DFT results

Crystal, Case, Functional, Remark, avg. phonon-defect relaxation rate 1/τ_def (f = 2 THz) [ns⁻¹], avg. phonon-defect relaxation rate 1/τ_def (f = 3 THz) [ns⁻¹], avg. phonon-defect relaxation rate 1/τ_def (f = 4 THz) [ns⁻¹], avg. phonon-defect relaxation rate 1/τ_def (f = 6 THz) [ns⁻¹], avg. phonon-defect relaxation rate 1/τ_def (f = 8 THz) [ns⁻¹], avg. phonon-defect relaxation rate 1/τ_def (f = 12 THz) [ns⁻¹]
zinc blende SiC, "Cl_{i}, [defect] = 1×10²⁰ cm⁻³, q = +1, ignoring scattering from mobile carriers", PBEsol (partly with r²SCAN force constants) + T-matrix and Boltzmann transport, "the same calculation in r2SCAN missed its lab check on dopants that give free carriers; the defect's scattering is probably a little low; from a small supercell, whose images affect the defect strongly", 0.27, 2.4, 63, 98, 130, 65